K2FeF4 (I4/mmm) by HSE06 -> theoretical direct band gap 3.52 eV, mass density 3.06 g/cm3
AuAsTe (P212121) by HSE06 -> theoretical direct band gap 0.96 eV
LiBeN (P4/nmm) by r2SCAN -> theoretical direct band gap 4.81 eV
rubidium tungstate (C2/m) by HSE06 -> theoretical direct band gap 6.31 eV
Sr2Ni5O12 (P-1), treated as non-magnetic by r²SCAN+rVV10 -> theoretical direct band gap 0.53 eV
CsPSe4 (C2/m) by HSE06 -> theoretical direct band gap 2.48 eV
ZnRu2Se4S (Pca21) by HSE06 -> theoretical direct band gap 1.49 eV
NiCoO(CN2) (Pmn21) by r2SCAN -> theoretical direct band gap 1.26 eV
thallium(I) hydroxide (R-3m) by HSE06 -> theoretical direct band gap 1.49 eV
LiBeF3 (R-3c) by PBE0 -> theoretical direct band gap 11.17 eV, mass density 2.52 g/cm3, energy above the convex hull of competing phases 104 meV per atom
LiMgF3 (R-3c) by r²SCAN0 -> theoretical direct band gap 11.24 eV, mass density 2.94 g/cm3, energy above the convex hull of competing phases 34 meV per atom
Tl2Sn(BO3)2 (R-3m) by HSE06 -> theoretical direct band gap 4.50 eV, mass density 6.23 g/cm3, energy above the convex hull of competing phases 50 meV per atom
ArKTeF7 (Cmcm) by HSE06 -> theoretical direct band gap 5.51 eV
Cs2AgI3 (Pnma) by HSEsol -> theoretical direct band gap 3.69 eV, theoretical energy gap including spin-orbit interaction 3.42 eV, mass density 4.62 g/cm3, energy above the convex hull of competing phases -20 meV per atom
Hg4BrCl (R3m) by HSE06 -> theoretical direct band gap 1.79 eV
KPdS2 (C2/m) by r2SCAN -> theoretical direct band gap 1.68 eV